Calculated properties

K2BeGeTe4 (No. 82)
functional: GGA-PBEsol
remark: without LO-TO splitting
top optical phonon: 461 cm⁻¹

cesium gold chloride (Cs2AuCl) (No. 123)
functional: SevenNet-l3i5 (machine-learned potential)
remark: without LO-TO splitting
top optical phonon: 94 cm⁻¹

HfZrMoIr (P4mm)
functional: r²SCAN
remark: without LO-TO splitting
top optical phonon: 218 cm⁻¹

intermetallic NiCu2 (No. 139), -1.6% uniaxial strain along [110]
functional: HSE
remark: without LO-TO splitting
top optical phonon: 243 cm⁻¹

intermetallic ScHfAu2 (No. 225)
functional: PET-OMat-S (machine-learned potential)
remark: without LO-TO splitting
top optical phonon: 185 cm⁻¹

In2Ga2SbAs3 (R3m)
functional: r²SCAN
remark: without LO-TO splitting
top optical phonon: 256 cm⁻¹

intermetallic MnFe2Pd3 (No. 123), on the lattice of MnFe2Co3
functional: HSE
remark: doubtful: the result may have an error that comes from the set-up or the analysis; without LO-TO splitting
top optical phonon: 346 cm⁻¹

Al4PAs2Sb (R3m)
functional: r²SCAN
remark: without LO-TO splitting
top optical phonon: 433 cm⁻¹

vanadium(IV) oxide(R), at 5 GPa
functional: SevenNet-l3i5 (machine-learned potential)
remark: without LO-TO splitting
top optical phonon: 732 cm⁻¹
experiment: VO2 (low-temperature phase, P21/c) at ambient pressure: highest zone-centre phonon 710 cm⁻¹ (infrared-active, E perpendicular to a_m, infrared spectroscopy)

1T-platinum(IV) selenide, +1.5% uniaxial strain along [11-20]
functional: LDA
remark: doubtful: it relaxed to a cell whose proportions differ from the given one's by over 8%; without LO-TO splitting
top optical phonon: 219 cm⁻¹

ScIrSn (F-43m)
functional: MACE-MPA-0 (machine-learned potential)
remark: without LO-TO splitting
top optical phonon: 154 cm⁻¹

ordered GaAlTe1.5Se1.5 (No. 8), on the lattice of Ga2Al2Te3S3
functional: r2SCAN+rVV10
remark: without LO-TO splitting
top optical phonon: 329 cm⁻¹

Pb2SnI6 (C2/m)
functional: rVV10
remark: without LO-TO splitting
top optical phonon: 120 cm⁻¹

ordered Sn0.125Si0.875 (No. 115), +2.4% biaxial strain in the (001) plane
functional: GGA-PBEsol
remark: without LO-TO splitting
top optical phonon: 458 cm⁻¹

Ga4NP2Sb (No. 25)
functional: PET-OMat-S (machine-learned potential)
remark: without LO-TO splitting
top optical phonon: 419 cm⁻¹

aluminum boride (Al2B) (No. 164), on the lattice of Al2C
functional: r2SCAN+D3(BJ)
remark: without LO-TO splitting
top optical phonon: 665 cm⁻¹